crystal & symmetry & case & functional & remark & result \\
\hline
SrMgAu$_{5}$ & I$\bar{4}$m2, #119 & (100) surface plane, thickness t = 14.3 Å & rev-vdW-DF2 & doubtful: it includes the strain energy of another functional's geometry & surface energy 1.09 J/m² \\
PbBi$_{3}$Fe$_{3}$TiO$_{12}$ & P1, #1 & neutral O vacancy defect (site 12 of 12), 40-atom host supercell, chemical potentials taken from the elemental phases & r²SCAN & not the ground state & defect formation energy 4.26 eV \\
Sr4RhAg & C2/c & (001) surface, 11.5 Å film & HSE06 & - & density of states within about 0.2 eV of the Fermi level 0.607 states/eV per atom \\
CaBiO$_{2}$I & I4mm, #107 & (100) surface plane, thickness t = 8.0 Å & HSE06 & - & surface energy 0.47 J/m² \\
Mg3Cd2Zn3Se8 & Pm & Ga substituting for Zn (site 2 of 3), 1 in 6 & r²SCAN+D3(BJ)-ATM & doubtful: the moment doesn't fit the electron count, so bands are partly filled on this k-mesh & net spin moment of the cell 0.667 μB; largest spin moment on one atom 0.171 μB \\
Au$_{8}$Zn$_{2}$Sn & C2/m, #12 & (100) surface plane, thickness t = 14.1 Å & PBEsol & - & work function 4.77 eV \\
Ta5WAl2C4 & P-3m1 & neutral W vacancy, 48-atom cell, from the pure elements & PBEsol & - & defect formation energy 1.43 eV \\
Sc$_{3}$In$_{3}$Ga$_{2}$N$_{8}$ & C2/m, #12 & S on the N site (site 5 of 5), sublattice concentration 1/24 & HSE06 & - & calculated widest gap near the Fermi level 1.861 eV; calculated gap between filled and empty levels 0.000 eV \\
Pt$_{4}$AuSn & P2$_{1}$/m, #11 & - & PBEsol & - & density of states within about 0.4 eV of the Fermi level 0.556 states/eV per atom \\
K2CaMgAs2 & P-4m2 & Sn substituting for As, 1 in 8 & MS0 & doubtful: it includes the strain energy of another functional's geometry & substitution energy 2.16 eV \\
Al$_{4}$N$_{2}$PAs & P3m1, #156 & neutral interstitial Li, 32-atom host supercell, chemical potentials taken from the elemental phases & HSE06 & doubtful: it includes the strain energy of another functional's geometry & defect formation energy 0.78 eV \\
V$_{2}$AgO$_{6}$ & P$\bar{1}$, #2 & neutral vanadium on the Ag site, 36-atom supercell & PBEsol & - & net spin moment of the cell 0.000 μB; largest spin moment on one atom 0.000 μB \\